Ag2CuTe2S6 in C2/m by r2SCAN → Ag 4d projected DOS at the Fermi level (states/eV per Ag atom) 0.18, Cu 3d projected DOS at the Fermi level (states/eV per Cu atom) 0.56, Te 5s projected DOS at the Fermi level (states/eV per Te atom) 0.054, Te 5p projected DOS at the Fermi level (states/eV per Te atom) 0.042, S 3p projected DOS at the Fermi level (states/eV per S atom) 0.33